Within rev-vdW-DF2, CH3NH2 on a tetragonal MoSi2(110) surface terminated by both Mo and Si atoms (remark: this method missed its lab check) is found to have an adsorption energy, with more negative values meaning stronger binding of -1.37 eV and an energy of formation from CH4(g), NH3(g) and H2(g) of -0.33 eV.

gaseous GeF⁻ (anion of: fluorogermylidyne radical) was studied in ωB97M-V//ωB97X-D3(BJ), where its ground state multiplicity M equals 3.

the gas-phase reaction RuCl2(CO)3 → RuCl2(CO)2 + CO was studied in ωB97M-V//PBE0-D3(BJ) in PySCF (remark: not checked against measurements), where its ΔrH(298 K) equals 123.8 kJ/mol.

Within ωB97M-V/SMD//B3LYP-D4, the third transition state in the aqueous cleavage of the Si-O bond of Si(NHSiH3)(OSiH3)(OH)-OSiH3 (a cluster model of silicon oxynitride) by HF2⁻ (3 further explicit waters, etchant at 1 mol/L, associative path; at this point: Si-O breaks) is found to have a Wiberg bond index of the Si–O bond to the leaving group of 0.20, an IAO partial charge of the central Si of 1.89 e and an IAO charge q(O) of the leaving atom of -0.87 e.

the gas-phase reaction Nb(N(CH3)2)5 → Nb(N(CH3)2)4 + N(CH3)2 was studied in RPBE//PBE0-D3(BJ) (remark: not checked against measurements), where its ΔrH(298 K) equals 130.8 kJ/mol.

Within r2SCAN+rVV10, H2 adsorbed on hydroxylated bixbyite In2O3(111), with 3.4 bridging OH per nm² (coverage 0.56 per nm², intact) is found to have a net Bader charge of the adsorbate of 0.00 e and a change in vacuum level on adsorption of -0.02 eV.

Within r2SCAN, a Ga atom (bonded to 4 O at 1.85 to 1.88 Å) in low-density a-InGaZnO4 model with ρ = 5.24 g·cm⁻³ (pristine, quenched model 1) (remark: such values missed their lab check; a learned potential made the glass) is found to have a ⁷¹Ga quadrupole coupling C_Q (eQV_zz/h) of 4.8 MHz and a quadrupole asymmetry parameter η of 0.67.

Within rev-vdW-DF2, an ordered monolayer of the thiol C12H26S (R-SH → RS* + H*, R = dodecyl, H* on a surface anion) on bare wurtzite ZnO(10-10) (surface density 3.98 molecules per nm², 2 in each cell) is found to have a number of gauche defects in the chains of 0 per cell, a number of adsorbate–surface bonds averaged over the molecules of 1.5 per molecule and an average S–Zn bond length (molecule–surface) of 2.35 Å.

Within HSE06, wurtzite GaN with Dy on 16.7% of the cation sites (stress-free, one quasi-random Ga40Dy8N48 cell) (remark: the same calculation in r2SCAN+rVV10 missed its lab check) is found to have an ε∞,⊥ of 5.42 and an extraordinary component of the high-frequency dielectric tensor, E ∥ c of 5.52.

Within PBEsol, anatase TiO2 with 1 Zn for Ti and 1 O vacancy in 8 formula units (lowest arrangement found, stress-free, space group Cm, the ideal anatase cell's axes a ≤ b) (remark: not checked against measurements; an anion lies between two sites, so this means little; the cell is polar, so this may be a frozen ferroelectric's response; includes local shifts around the defects) is found to have a P_ionic from formal oxidation states of 8.7 μC/cm2.

The reaction Hf(NMe2)4 → Hf(NMe2)3* + NMe2* (opening one of the surface's Si-N bonds; Hf(NMe2)4 = tetrakis(dimethylamido)hafnium) on F/NH-terminated amorphous Si3N4 (4.3 F nm⁻², 4.3 NH nm⁻²) (supercell area of 1.16 nm²) was studied in optB88-vdW//r2SCAN+rVV10 (remark: not checked against measurements; its edge-sharing tetrahedra may be unusually reactive; one patch of a glass that a learned potential made; the slab has a lower form), where its ΔEr for forming the adsorbed products from the non-interacting reactants equals -1.62 eV.

thermally activated ALD of CoAl on (110)-oriented, Al/Co-terminated CoAl with consecutive Co[MeC(NMe)2]2, Al(CH3)2Cl and H2 doses in each cycle (doses: 10 Pa for 2 s then 100 Pa for 10 s then 100 Pa for 10 s, with 5 s purges, Me-amd: N,N'-dimethylacetamidinate) was studied in a mean-field microkinetic model on optB88-vdW//rev-vdW-DF2 (worse than guessing on published processes) (remark: this model missed its lab check; the model has no sink for the precursor's carbon, so any that stays limits growth; no sign that the precursor is stable), where its upper bound of the ALD temperature window, 50–400 °C scan equals 400 °C.

Within RPBE//rev-vdW-DF2, atomic I adsorbed on Si-terminated PtSi(011) (axes b < a < c) precovered with 6.3 Cl per nm² (A = 1.58 nm²) (remark: the same calculation in rev-vdW-DF2 missed its lab check on clean surfaces; the surface itself rearranges) is found to have an adsorption energy, with more negative values meaning stronger binding of -0.74 eV and a ΔE_ads relative to the clean surface (positive = weaker adsorption) of 1.58 eV.

Within a mean-field microkinetic model on optB88-vdW//rev-vdW-DF2 (worse than guessing on published processes), thermal ALD of Mo on Mo(110) from MoHCp(CO)3, then O2, then NH3 (doses: 10 Pa for 2 s then 100 Pa for 10 s then 100 Pa for 10 s, with 5 s purges) (remark: this model missed its lab check; the model has no sink for the precursor's carbon, so any that stays limits growth; no sign that the precursor is stable; saturation is unsure, as dense layers rebuild the surface) is found to have an upper bound of the ALD temperature window, 50–400 °C scan of 400 °C.

Within r2SCAN on HSE06 geometries, a phosphorus substitutional on silicon in low quartz (SiO2) (spin-1/2 center with charge 0 and roughly C2 symmetry) (remark: this charge is never the stable one) is found to have a spin population summed over all O atoms of 0.46 electrons, a spin population summed over all P atoms of 0.53 electrons and a spin population summed over all Si atoms of 0.01 electrons.

Within RPBE//r2SCAN+rVV10, the removal of one surface atom as PtBr4(g) on Br/Pt(111) with 7.5 Br atoms nm⁻² adsorbed on the originally clean surface (cell area 0.80 nm²) (remark: not checked against measurements; a rebuilt layer, which a real surface needn't reach; an upper bound) is found to have an energy cost of removal at the easiest site found, with any ligands abstracted from the surface of 2.47 eV.

the reaction TiI4* + SiH3* → TiI3* + SiH3I* on Si-terminated C54-TiSi2(111) was studied in harmonic transition-state theory on rev-vdW-DF2 (remark: this method missed its lab check on barriers; a pose with a barely broken bond is lower), where its log10 of the site-normalized backward rate constant in s⁻¹ at unit coverages, 300 °C equals 7.0.

Within ωB97M-V/SMD//B3LYP-D4 with 12 explicit outer waters, aqueous [Ge(H2O)3]²⁺ (trigonal pyramidal, singlet) is found to have a summed IAO partial charge of the outer waters of 0.71 e.

the gas-phase dissociative ionization e⁻ + HNMe2 → CH2NHMe + H⁺ + 2 e⁻ (parent molecule: dimethylamine) was studied in ωB97M-V//ωB97X-D3(BJ), where its 0 K thermochemical limit for the reaction equals 17.32 eV.

a vacuum-separated HfO2 (111) slab containing 2 cation planes and constructed from the non-centrosymmetric orthorhombic structure (space group Pca2_1) (P along c, adsorption of 1 OH⁻ on the P+ surface and 1 H⁺ on the P− surface per 45 Å²) was studied in r2SCAN+rVV10 (remark: not checked against measurements), where its diagonal component of the surface stress tensor along the 7.11 Å cell edge (tension positive) equals 3.86 N/m, its surface stress σs perpendicular to the 7.11 Å cell vector (negative if compressive) equals 3.06 N/m and its absolute shear surface stress along the 7.11 Å lattice vector equals 0.15 N/m.

Within a mean-field microkinetic model on r2SCAN+rVV10//rev-vdW-DF2 (worse than guessing on published processes), thermal-mode ALD of Al3Ti, step 1 Ti(CH3)Cl3, step 2 Al(CH3)3, step 3 H2, on the Al-terminated Al3Ti(110) growth surface (doses: 10 Pa for 2 s then 100 Pa for 10 s then 100 Pa for 10 s, with 5 s purges) (remark: this model missed its lab check; the model has no sink for the precursor's carbon, so any that stays limits growth; saturation is unsure, as dense layers rebuild the surface; self-limited growth, off the film's composition, with solid TiC favoured) is found to have a net areal density of Al atoms added per cycle at 200 °C of 0.15 atoms/nm² and a net areal density of Ti atoms added per cycle at 200 °C of 0.18 atoms/nm².

a 5-layer stack of BN in Ab Ca Bc Ca Ab stacking (bottom-up stacking notation, uppercase anions) was studied in rev-vdW-DF2 (remark: not checked against measurements), where its interlayer distance between the facing atomic planes of layers 1 and 2 from the bottom equals 3.272 Å, its interlayer distance between the facing atomic planes of layers 2 and 3 from the bottom equals 3.258 Å, its interlayer distance between the facing atomic planes of layers 3 and 4 from the bottom equals 3.258 Å and its interlayer distance between the facing atomic planes of layers 4 and 5 from the bottom equals 3.272 Å.

Mode I cleavage on (0001) in MoS2 (P6_3/mmc) (2H, S/S termination, interplanar spacing 3.10 Å at the cut) was studied in r2SCAN+rVV10, where its rigid decohesion energy at an opening of 0.15 Å equals 0.008 J/m^2, its rigid decohesion energy at an opening of 0.3 Å equals 0.026 J/m^2, its rigid decohesion energy at an opening of 0.45 Å equals 0.051 J/m^2, its rigid decohesion energy at an opening of 0.6 Å equals 0.078 J/m^2, its rigid decohesion energy at an opening of 0.64 Å equals 0.085 J/m^2 and its rigid decohesion energy at an opening of 0.8 Å equals 0.114 J/m^2.

NbF5 + HCOOH → Nb(HCOO)F4 + HF (gas-phase protonolysis) was studied in PBE0-D3(BJ)//ωB97X-D3(BJ) (remark: the same calculation in ωB97M-V missed its lab check on activation energies; the saddle lies below the separated products), where its 298 K activation enthalpy for the singlet channel measured from the separated-reactant asymptote equals 2.7 kJ/mol.